Simulation summary

1. HZO (HfZrO<sub>4</sub>) in No. 7, scandium-gallium pair (ScHf–GaHf), polar orthorhombic phase, Hf and Zr in alternate (001) planes, charge -1, spin 1/2, about C1 symmetry, nucleus: Zr with 7 O at 2.02 to 2.34 Å, 2.34 Å from the atom with the most spin: PBEsol on HSE06 geometries (remark: this charge is never the stable one; the isotropic part is numerically unsure by about 3 MHz; the isotropic part lacks core polarization) ⁹¹Zr isotropic hyperfine coupling constant 4.03 MHz
2. monoclinic zirconia, nitrogen-nitrogen pair (NO–NO), charge +2, spin 1, on the O site with 3 Zr at a mean 2.09 Å and the O site with 3 Zr at a mean 2.09 Å, about C1 symmetry, nucleus: Zr with 5 O at 2.03 to 2.17 Å and 2 N at 2.23 to 2.38 Å, 2.23 Å from the atom with the most spin: HSE06 (remark: the ground state is unsure; the isotropic part is numerically unsure by about 3 MHz; the isotropic part lacks core polarization) ⁹¹Zr isotropic hyperfine coupling constant 14.2 MHz